Simulation summary

PBE0-D3(BJ)//ωB97X-D3(BJ) predicts that the gas-phase dissociation Ga(Me-amd) → Ga + Me-amd (Me-amd: N,N'-dimethylacetamidinato) (remark: not checked against measurements) has a bond dissociation energy D_0 of 3.56 eV. PBEsol on HSE06 geometries gives H_i in hexagonal lanthanum oxide (charge 0, spin 1/2, about D3d symmetry, nucleus: La with 7 O at 2.37 to 2.74 Å and 1 H at 2.74 Å, 2.74 Å from the atom with the most spin, mean of 6 alike) (remark: this charge is never the stable one) a Voronoi atomic spin population ρ of -0.001 electrons. HSE06 predicts that an Ga3≡N• dangling bond near the HfO2/GaN(0001) interface (1.3 Å into the GaN from interface 2, the N face, (000-1), of GaN against HfO2) (remark: one site in one model; the defect moves or rebonds away from this site) has a total spin magnetization in charge state +1 of 0.00 Bohr magnetons, a shortest bond length of the N atom, to O, charge state +1 of 1.478 angstrom and an IAO charge on the nitrogen atom (q = +1) of -0.47 e. CCSD(T)//ωB97X-D3(BJ) gives the gas-phase dissociative ionization e⁻ + MgCpBr → MgCp⁺ + Br + 2 e⁻ (remark: not checked against measurements) a thermochemical threshold Eth(0 K) of 10.83 eV. r²SCAN predicts that a Zn atom (with a share of the trapped electrons; neighbours O at 1.98, 2.04 and 2.05 Å; nearest metal Ga at 2.38 Å; 3.55 Å from the defect) at interstitial H (charge -1; as a hydroxyl; nearest metals Zn at 2.4 Å, Ga at 2.5 Å, Zn at 2.5 Å, Zn at 2.5 Å and Ga at 3.0 Å) in amorphous Ga-Zn oxide (Ga:Zn = 1:2) (remark: a learned potential made the glass; metals trap two of the electrons, and in HSE06 such forms are almost never as stable as charge +1) has a change in s-orbital occupation in the atomic sphere relative to the same atom in the defect-free structure of 0.15. rev-vdW-DF2 gives AlH3I* → AlH3* + I* on the Al-terminated Al3Ta(110) surface a TS Al···I distance (bond cleavage) of 2.99 angstrom, a modulus of the imaginary harmonic frequency of the transition structure on a rigid slab of 164 cm⁻¹, a net Bader charge of the adsorbate at the transition state of -1.36 e and a zero-point vibrational energy correction to the forward reaction barrier of -0.02 eV. transition-state theory with Eckart tunneling on PBE0-D3(BJ)//ωB97X-D3(BJ) gives the gas-phase reaction Hf(CH3O)3Cp + cyclo[OSiH2OSiH2OSiH2] → Hf(OSiH2OSiH2OSiH2(cyclo[CHCHCHCHCH]))(CH3O)3 (second reactant: a molecular model of a siloxane ring of three Si; surface modeled: silica) (remark: not checked against measurements) a decadic logarithm of the reaction rate constant in cm³ per molecule per second at 100 °C in the high-pressure limit of -33.6, a decadic logarithm of the reaction rate constant in cm³ per molecule per second at 200 °C in the high-pressure limit of -29.9, a decadic logarithm of the reaction rate constant in cm³ per molecule per second at 300 °C in the high-pressure limit of -27.5 and a decadic logarithm of the reaction rate constant in cm³ per molecule per second at 400 °C in the high-pressure limit of -25.7. transition-state theory on r2SCAN+rVV10 gives tricarbonyl(trimethylenemethane)ruthenium adsorbed on a full inhibitor layer of bis(dimethylamino)dimethylsilane (bound by SiMe2(NMe2)2 → SiC4H12N* + C2H6N*; 1.1 per nm²), less one molecule per cell, on bare TiN(100) (1.78 nm² cell) (remark: not checked against measurements; its electronic state is in doubt; the adsorbed precursor has a lower state, perhaps behind a barrier; with estimated vibrations) an Arrhenius activation energy Ea,des for desorption of the intact molecule, T = 250 °C of 0.95 eV, a log10 of the attempt frequency for molecular desorption in s⁻¹ at 250 °C of 19.7, a log10 of the first-order rate constant for molecular desorption in s⁻¹ at 150 °C of 8.3, a log10 of the first-order rate constant for molecular desorption in s⁻¹ at 250 °C of 10.5 and a log10 of the first-order rate constant for molecular desorption in s⁻¹ at 350 °C of 11.9. HSE06 predicts that N_O in alpha-quartz silica (P3221) (charge +1, spin 1, about C1 symmetry, nucleus: O with 2 Si at 1.59 to 1.63 Å, 2.57 Å from the atom with the most spin) (remark: HSE06, which gave the structure, may spread the hole too far) has a principal component of A(¹⁷O) with the smallest absolute value of -5.85 MHz, a principal component of A(¹⁷O) with the second-largest magnitude of -7.26 MHz, a ¹⁷O HFC principal value Aii (greatest in magnitude) of -18.4 MHz and a core spin-polarisation contribution to A_iso(¹⁷O) of 3.47 MHz. HSE06 on r2SCAN+rVV10 geometries predicts that the 180° DW on (010) in o-HfO2 (Pca21) (with the tetragonal pattern reversed and the polar layers in register, which is locally Pbca, strained across the polar axis by +1.5% along a and 0% along b) (remark: not checked against measurements) has a calculated energy band gap (of a single domain, on the supercell's k-mesh) of 6.1 eV, a calculated energy band gap (with the walls, on the supercell's k-mesh) of 6.0 eV, a valence band maximum relative to that of a single domain of -0.01 eV and a conduction band edge energy referenced to the single-domain conduction band edge of -0.11 eV. LAK on r2SCAN geometries predicts that an O atom (neighbours Ga at 1.83 Å (which has 4 O), Ga at 1.85 Å (4 O), Zn at 1.99 Å (4 O); 3.11 Å from the defect) at an O vacancy (charge +2; the missing O was bonded to 3 Ga; nearest metals Ga at 2.5 Å, Ga at 2.6 Å, Ga at 2.8 Å, Zn at 3.5 Å and Ga at 3.6 Å) in amorphous phase of In-Ga-Zn-O with 1:2:1 cation stoichiometry (remark: such values missed their lab check; a learned potential made the glass; includes a lasting rearrangement of the glass) has a C_Q (e²qQ/h) of ¹⁷O of 4.97 MHz and a η (EFG) of 0.36. PBEsol on r2SCAN geometries predicts that shear displacement of 1/2[11-1] across the (011) slip plane in tetragonal indium (In) (I4/mmm) (remark: not checked against measurements) has an unstable SFE with both in-plane and out-of-plane relaxation of 93.1 mJ/m². r2SCAN-D4//PBE0-D3(BJ) gives the gas-phase reaction Nb(OMe)5 + H2O → Nb(OH)(OMe)4 + MeOH (remark: not checked against measurements; the saddle lies below the separated products; the reactants first form a complex; the barrier from the reactants' complex may be much higher) a one-step barrier height in enthalpy at 298 K with respect to the free reactants of -28.3 kJ mol⁻¹. PBEsol ΔSCF on r2SCAN+rVV10 geometries predicts that a C atom (bonded to H, N and 2 C; one of 6 alike) of gaseous tris(N,N'-diisopropylformamidinato)indium (In(iPr-fmd)3) (isolated molecule) (remark: its lab check passed, but lacked some of these elements) has a binding energy Eb of the carbon 1s level with respect to the vacuum level on a scale anchored to one measured peak of 290.94 eV and a C 1s CLS relative to C coordinated to 4 H in an isolated CH4 molecule of 0.10 eV. r2SCAN+rVV10//rev-vdW-DF2 gives MoOCl4* → MoOCl3* + Cl* on Mo(110) precovered with 3.6 C2H5/nm² (1.12 nm² cell) (remark: the same calculation in rev-vdW-DF2 missed its lab check on clean surfaces' barriers; the layer rearranges into a higher form than its reference, and a lower one may exist; the clean surface's value is doubtful) a change in apparent activation energy relative to the clean surface, both measured from the gas phase of 0.75 eV. ωB97M-V//ωB97X-D3(BJ) predicts that the gas-phase protolysis Ni(CH2CHCH2)Cp + HCl → NiCpCl + CH3CHCH2 (remark: this method missed its lab check on activation energies) has an activation enthalpy ΔH‡ at 298 K for the triplet pathway from isolated reactants of 73.8 kJ mol⁻¹.